First-principles data

transition-state theory on optB88-vdW//r2SCAN+rVV10 gives bis(ethylcyclopentadienyl)ruthenium adsorbed on a full inhibitor layer of acetic acid (bound by AcOH → C2H3O2* + ½ H2; 6.8 per nm²) on pristine Co(0001) (1.47 nm² periodic slab model) (remark: not checked against measurements; with estimated vibrations) a base-10 logarithm of the rate constant for desorption of the intact molecule in s⁻¹ at 150 °C of 10.1, a base-10 logarithm of the rate constant for desorption of the intact molecule in s⁻¹ at 250 °C of 11.7 and a base-10 logarithm of the rate constant for desorption of the intact molecule in s⁻¹ at 350 °C of 12.7.